- CaNiGa3 (I4mm): r²SCAN R at λ = 450 nm 43 %, R at λ = 550 nm 60 %, R at λ = 633 nm 67 %, R at λ = 650 nm 68 %
- NiSbTe (Pmn21): r²SCAN R at λ = 450 nm 56 %, R at λ = 550 nm 57 %, R at λ = 633 nm 54 %, R at λ = 650 nm 54 %
- Ca3NiPd (P21/m): r²SCAN R at λ = 450 nm 46 %, R at λ = 550 nm 55 %, R at λ = 633 nm 60 %, R at λ = 650 nm 61 %
- Mg2Ni4C (I41/amd): r²SCAN R at λ = 450 nm 42 %, R at λ = 550 nm 54 %, R at λ = 633 nm 58 %, R at λ = 650 nm 59 %
- Cs2CrCl4 (I4/mmm): r2SCAN+U+rVV10 R at λ = 450 nm 7 %, R at λ = 550 nm 5 %, R at λ = 633 nm 4 %, R at λ = 650 nm 4 %
- SrPtCuIn5 (Imm2): r²SCAN R at λ = 450 nm 63 %, R at λ = 550 nm 68 %, R at λ = 633 nm 69 %, R at λ = 650 nm 69 %
- Ca4Cu2Al3 (C2/m): r²SCAN R at λ = 450 nm 53 %, R at λ = 550 nm 60 %, R at λ = 633 nm 65 %, R at λ = 650 nm 66 %
- Sc4Rh3Al (P4/mmm): r²SCAN R at λ = 450 nm 36 %, R at λ = 550 nm 34 %, R at λ = 633 nm 48 %, R at λ = 650 nm 50 %
- ErFe2Si2 (I4/mmm): r²SCAN R at λ = 450 nm 39 %, R at λ = 550 nm 46 %, R at λ = 633 nm 47 %, R at λ = 650 nm 48 %
- Sc6P2OS3 (C2/m): r²SCAN R at λ = 450 nm 23 %, R at λ = 550 nm 18 %, R at λ = 633 nm 29 %, R at λ = 650 nm 34 %
- Mg5Pd3Zn (P63/mcm): r²SCAN R at λ = 450 nm 67 %, R at λ = 550 nm 74 %, R at λ = 633 nm 79 %, R at λ = 650 nm 79 %
- La3CuIn3Ge2 (P-62m): r²SCAN R at λ = 450 nm 55 %, R at λ = 550 nm 58 %, R at λ = 633 nm 56 %, R at λ = 650 nm 56 %